Within PBE phonon scattering with HSE06-matched bands in an energy-diffusion equation, 0.5 µm of AlIn3As3P, doped to 1e15 cm⁻³ is found to have a drift velocity of electrons at breakdown of 0.474 10⁷ cm/s.

a 1.5-µm-thick Al3InAsP3 layer doped at 1 × 10¹⁵ cm⁻³ was studied in PBE phonon scattering with HSE06-matched bands in an energy-diffusion equation, where its drift velocity of electrons at breakdown equals 0.635 10⁷ cm/s.

Within PBE phonon scattering with HSE06-matched bands in an energy-diffusion equation, a 1.04-µm-thick AlAs layer doped at 5 × 10¹⁵ cm⁻³ is found to have a drift velocity of electrons at breakdown of 0.658 10⁷ cm/s.

a 1.7-µm-thick Ga2AsP layer doped at 1 × 10¹⁵ cm⁻³ was studied in PBE phonon scattering with HSE06-matched bands in an energy-diffusion equation, where its drift velocity of electrons at breakdown equals 0.611 10⁷ cm/s.

a WZ-GaN layer (thickness d = 40 µm, doping N = 2 × 10¹⁵ cm⁻³) was studied in PBE electron-phonon scattering with PBE bands corrected to HSE06, in an energy-diffusion equation, where its drift velocity of electrons at breakdown equals 1.15 10⁷ cm/s.

Within PBE electron-phonon scattering with PBE bands corrected to HSE06, in an energy-diffusion equation, a WZ-BAs layer (thickness d = 20 µm, doping N = 3.7 × 10¹⁵ cm⁻³) is found to have a drift velocity of electrons at breakdown of 0.937 10⁷ cm/s.

a 20 µm wurtzite AlGaN2 layer with a doping concentration of 1.2×10¹⁶ cm⁻³ was studied in PBE electron-phonon scattering with PBE bands corrected to HSE06, in an energy-diffusion equation, where its drift velocity of electrons at breakdown equals 0.886 10⁷ cm/s.

a layer of sphalerite-structure BP 14 micrometres thick containing 2 × 10¹⁵ dopants per cubic centimetre was studied in PBE electron-phonon scattering with PBE bands corrected to HSE06, in an energy-diffusion equation, where its drift velocity of electrons at breakdown equals 1.34 10⁷ cm/s.

Within PBE phonon scattering with HSE06-matched bands in an energy-diffusion equation, a 0.5-µm-thick Ga4AsP3 layer doped at 1 × 10¹⁵ cm⁻³ is found to have a drift velocity of electrons at breakdown of 0.634 10⁷ cm/s.

1.4 µm of InP, doped to 2e16 cm⁻³ was studied in PBE phonon scattering with HSE06-matched bands in an energy-diffusion equation, where its drift velocity of electrons at breakdown equals 0.545 10⁷ cm/s.

a layer of sphalerite-structure AlN 10 micrometres thick containing 2 × 10¹⁵ dopants per cubic centimetre was studied in PBE electron-phonon scattering with PBE bands corrected to HSE06, in an energy-diffusion equation, where its drift velocity of electrons at breakdown equals 0.890 10⁷ cm/s.

a 0.5-µm-thick AlIn3As4 layer doped at 1 × 10¹⁵ cm⁻³ was studied in PBE phonon scattering with HSE06-matched bands in an energy-diffusion equation, where its drift velocity of electrons at breakdown equals 0.432 10⁷ cm/s.

Within PBE phonon scattering with HSE06-matched bands in an energy-diffusion equation, 1.5 µm of Al3InP4, doped to 2e15 cm⁻³ is found to have a drift velocity of electrons at breakdown of 0.663 10⁷ cm/s.